According to PBE, AgCuSnBi in Pmm2 has a density of states within about 0.2 eV of the Fermi level of 0.423 states/eV per atom.
At the LDA level, hexagonal tungsten carbide ((0001)-plane biaxial strain: -3%) shows a density of states within about 0.2 eV of the Fermi level of 0.134 states/eV per atom.